According to r2SCAN+rVV10, the initially bare anatase TiO2(001) surface at an adsorbed HBr coverage of 10.9 nm⁻² (1.28 nm² supercell) (remark: a lower structure may exist; a rebuilt layer, which a real surface needn't reach; from a provisional projection; the starting surface has a lower form) has an average ICOHP of the intact Ti–O back bonds before surface modification (lifted surface Ti bonded to 3 added Br) of -4.18 eV and an ICOHP_avg of retained Ti–O back bonds following the modification step (lifted surface Ti coordinated by 3 introduced Br) of -7.16 eV.